Computed values

We ran r2SCAN+rVV10 on a C atom (in C6H18N3Ti; bonded to 3 H and N; one of 6 alike) of the adsorbed product of the step Ti(NMe2)4 → Ti(NMe2)3* + NMe2* on Ru(0001) with a quarter monolayer of atomic oxygen adsorbed at hcp hollows in a (2×2) arrangement (adsorbed at a surface density of 0.99 × 10¹⁴ per cm²) (remark: the product may have lower forms) and found that its smallest bond length d(C–H) is 1.09 angstrom, its C-H bond length (max) is 1.10 angstrom, its r(C-N) is 1.44 angstrom and its height above the topmost non-hydrogen atom of the adsorbate-free surface is 4.4 angstrom.

When a C atom (in C12H14Hf; bonded to 3 H and C; 1.1 Å above the adsorbate-free surface's top heavy atom) of the adsorbed product of the step O-H* + O-Hf(MeCp)2(OMe)* → (O)2Hf(MeCp)2* + MeOH (earlier: Hf(MeCp)2Me(OMe) binds at O-H and loses Me as CH4) on hydroxylated monoclinic HfO2 (-111) facet with 2.3 terminal OH and 2.3 μ-OH groups per nm² (adsorbed at a surface density of 0.76 × 10¹⁴ per cm²) is calculated with r2SCAN+rVV10 (remark: the product may have lower forms), the smallest bond length d(C–H) is 1.09 angstrom, the C-H bond length (max) is 1.10 angstrom and the bonded C–C distance is 1.49 angstrom.

We ran r2SCAN+rVV10 on a C atom (in C6H16HfN2; bonded to 2 H, N and C; one of 2 alike) of the adsorbed product of the step O-H* + O-Hf(NEtMe)3* → (O)2Hf(NEtMe)2* + HNEtMe (earlier: Hf(NEtMe)4 binds at O-H and loses NEtMe as HNEtMe) on amorphous SiO2 with 4.1 OH groups/nm² (adsorbed at a surface density of 0.69 × 10¹⁴ per cm²) (remark: one small patch, and a learned potential made the glass; the surface is metastable, as it has a lower form; the product may have lower forms) and found that its smallest bond length d(C–H) is 1.09 angstrom, its C-H bond length (max) is 1.10 angstrom, its r(C-N) is 1.45 angstrom, its bonded C–C distance is 1.53 angstrom and its height above the topmost non-hydrogen atom of the adsorbate-free surface is 3.1 angstrom.